Calculated properties

## CrTa<sub>8</sub> (I4/mmm, tetragonal)
r²SCAN results
modulus of hydrostatic compression: 159 GPa

## In<sub>2</sub>MgTe<sub>4</sub> (I-4, tetragonal)
r²SCAN+rVV10 results
modulus of hydrostatic compression: 27.6 GPa

## BaZr<sub>4</sub>As<sub>6</sub>O<sub>24</sub> (R-3, rhombohedral)
r²SCAN results
modulus of hydrostatic compression: 43.3 GPa

## Bi<sub>2</sub>O<sub>6</sub>C<sub>4</sub> (C2/m, monoclinic)
r²SCAN+rVV10 results
modulus of hydrostatic compression: 36.8 GPa

## In<sub>3</sub>NiY<sub>3</sub>Ge<sub>2</sub> (P-62m, hexagonal)
r²SCAN results
modulus of hydrostatic compression: 81.4 GPa

## BiTe2 (C2/m)
r²SCAN+rVV10 results
modulus of hydrostatic compression: 21.0 GPa

## Y<sub>2</sub>SrSi<sub>3</sub>O<sub>10</sub> (P-1, triclinic)
r²SCAN results
modulus of hydrostatic compression: 95.6 GPa

## Mg<sub>2</sub>Ca<sub>3</sub>Ba<sub>2</sub> (Cmmm, orthorhombic)
r²SCAN results
modulus of hydrostatic compression: 12.8 GPa